Simulation summary

tetragonal SrCu4SbP2(102) surface [P4/mmm, tetragonal], terminated by Cu over P / DFT (r2SCAN) / vertical relaxation of surface copper (negative towards the centre of the slab): -2.21 Å
orthorhombic Cs2ReO3Cl3(001) surface [Pnma, orthorhombic], terminated by CsOCl2 over Cs / r2SCAN+rVV10 / vertical relaxation of surface chlorine (negative towards the centre of the slab): -0.13 Å / vertical relaxation of surface oxygen (negative towards the centre of the slab): 0.14 Å / vertical relaxation of surface cesium (negative towards the centre of the slab): -0.06 Å
cubic SrTiO3 [Pm-3m], (110) surface, ending in half a plane of O over SrTiO / DFT (r2SCAN) / vertical relaxation of surface oxygen (negative towards the centre of the slab): -0.33 Å
tetragonal Sr3Sc2O6(103) surface [I4/mmm, tetragonal], terminated by Sr over 2 O / DFT (r2SCAN) / vertical relaxation of surface strontium (negative towards the centre of the slab): -0.30 Å
tetragonal YbGa2Al2(001) surface [I4/mmm, tetragonal], terminated by half a layer of Al over Ga / DFT (r2SCAN) / vertical relaxation of surface aluminum (negative towards the centre of the slab): -0.98 Å
tetragonal Sc2Cr3Si4(110) surface [P41212, tetragonal], terminated by Sc4CrSi4 over 2 Si / DFT (r2SCAN) / vertical relaxation of surface silicon (negative towards the centre of the slab): 0.08 Å / vertical relaxation of surface scandium (negative towards the centre of the slab): 0.02 Å / vertical relaxation of surface chromium (negative towards the centre of the slab): -0.09 Å
orthorhombic WPt2(001) surface [Immm, orthorhombic], terminated by Pt over W / DFT (r2SCAN) / vertical relaxation of surface platinum (negative towards the centre of the slab): -0.06 Å
monoclinic MnSn5Se6(131) surface [C2/m, monoclinic], terminated by Se over MnSn5Se4 / r2SCAN+rVV10 / vertical relaxation of surface selenium (negative towards the centre of the slab): -0.23 Å
ZrCrP [Pnma], (001) surface, ending in Zr over P / DFT (r2SCAN) / vertical relaxation of surface zirconium (negative towards the centre of the slab): -0.11 Å
orthorhombic K2SnCl4·H2O(001) surface [Pnma, orthorhombic], terminated by 2 Cl over 2 K / DFT (r2SCAN) / vertical relaxation of surface chlorine (negative towards the centre of the slab): -0.01 Å
Tutton salt Rb2Ni(SeO4)2·6H2O(010) surface, terminated by O over OH / r2SCAN+U / vertical relaxation of surface oxygen (negative towards the centre of the slab): -0.01 Å
orthorhombic HfMoSi(001) surface [Pnma, orthorhombic], terminated by Hf over Si / DFT (r2SCAN) / vertical relaxation of surface hafnium (negative towards the centre of the slab): -0.15 Å
K4Ru2OCl10 [I4/mmm], (103) surface, ending in half a plane of KO over 2 Cl / r2SCAN+rVV10 / vertical relaxation of surface potassium (negative towards the centre of the slab): 0.00 Å / vertical relaxation of surface oxygen (negative towards the centre of the slab): -0.03 Å
zircon-type scandium orthovanadate(100) surface, terminated by O over ScVO2 / DFT (r2SCAN) / vertical relaxation of surface oxygen (negative towards the centre of the slab): -0.07 Å
SrV4O10 [P-1], (010) surface, ending in VO2 over O / r2SCAN+U / vertical relaxation of surface oxygen (negative towards the centre of the slab): 0.33 Å / vertical relaxation of surface vanadium (negative towards the centre of the slab): -0.14 Å
orthorhombic LaNiGa2(131) surface [Cmmm, orthorhombic], terminated by Ni over Ga / DFT (r2SCAN) / vertical relaxation of surface nickel (negative towards the centre of the slab): -0.56 Å
monoclinic AuSnAs(100) surface [C2, monoclinic], terminated by As over Sn / r2SCAN+rVV10 / vertical relaxation of surface arsenic (negative towards the centre of the slab): 0.16 Å
orthorhombic CsSmSiS4(011) surface [P212121, orthorhombic], terminated by half a layer of S over half a layer of Sm, S, Si, half a layer of S and S / r2SCAN+rVV10 / vertical relaxation of surface sulfur (negative towards the centre of the slab): -0.10 Å
CaZnSbF [P4/nmm], (102) surface, ending in ZnF over Sb / DFT (r2SCAN) / vertical relaxation of surface zinc (negative towards the centre of the slab): -0.27 Å / vertical relaxation of surface fluorine (negative towards the centre of the slab): -0.21 Å
tetragonal Ni3Pt5(104) surface [P4/mmm, tetragonal], terminated by Ni3Pt5 over Ni3Pt5 / DFT (r2SCAN) / vertical relaxation of surface platinum (negative towards the centre of the slab): -0.01 Å / vertical relaxation of surface nickel (negative towards the centre of the slab): -0.01 Å
hexagonal gadolinium(III) hydride(0001) surface [P-3c1, trigonal], terminated by 3 H over H / DFT (r2SCAN) / vertical relaxation of surface hydrogen (negative towards the centre of the slab): 0.00 Å
tetragonal BaAg2SiSe4(101) surface [I-42m, tetragonal], terminated by half a layer of Ba over Se / r2SCAN+rVV10 / vertical relaxation of surface barium (negative towards the centre of the slab): -0.47 Å
CsCl-type GdCd(110) surface [Pm-3m, cubic], terminated by GdCd over GdCd / DFT (r2SCAN) / vertical relaxation of surface gadolinium (negative towards the centre of the slab): 0.01 Å / vertical relaxation of surface cadmium (negative towards the centre of the slab): -0.06 Å
cubic MoAl12(100) surface [Im-3, cubic], terminated by 4 Al over MoAl4 / DFT (r2SCAN) / vertical relaxation of surface aluminum (negative towards the centre of the slab): -0.21 Å
monoclinic YAgW2O8(11-1) surface [C2/m, monoclinic], terminated by half a layer of O over half a layer of O and Ag / DFT (r2SCAN) / vertical relaxation of surface oxygen (negative towards the centre of the slab): 0.17 Å
monazite-type yttrium(III) phosphate(011) surface, terminated by O over O and YP / DFT (r2SCAN) / vertical relaxation of surface oxygen (negative towards the centre of the slab): 0.01 Å
orthorhombic Sc4SiS2(100) surface [Cmcm, orthorhombic], terminated by Sc4SiS2 over Sc4SiS2 / DFT (r2SCAN) / vertical relaxation of surface scandium (negative towards the centre of the slab): -0.21 Å / vertical relaxation of surface silicon (negative towards the centre of the slab): -0.03 Å / vertical relaxation of surface sulfur (negative towards the centre of the slab): 0.06 Å
cubic gadolinium dodecaboride(110) surface [Fm-3m, cubic], terminated by half a layer of GdB2 over 5 B / DFT (r2SCAN) / vertical relaxation of surface boron (negative towards the centre of the slab): -0.15 Å / vertical relaxation of surface gadolinium (negative towards the centre of the slab): -0.07 Å
triclinic Cs2Ni(NO3)4(01-1) surface [P-1, triclinic], terminated by O over O and 2 Cs / r2SCAN+U / vertical relaxation of surface oxygen (negative towards the centre of the slab): 0.02 Å
tetragonal SmRu2Ge2(101) surface [I4/mmm, tetragonal], terminated by half a layer of Sm over Ru / DFT (r2SCAN) / vertical relaxation of surface samarium (negative towards the centre of the slab): -0.40 Å
tetragonal Nb4CuSi(001) surface [P4/mcc, tetragonal], terminated by half a layer of CuSi over 4 Nb / DFT (r2SCAN) / vertical relaxation of surface copper (negative towards the centre of the slab): 0.02 Å / vertical relaxation of surface silicon (negative towards the centre of the slab): -0.13 Å
orthorhombic trinickel boride(001) surface [Pnma, orthorhombic], terminated by B over Ni / DFT (r2SCAN) / vertical relaxation of surface boron (negative towards the centre of the slab): -0.35 Å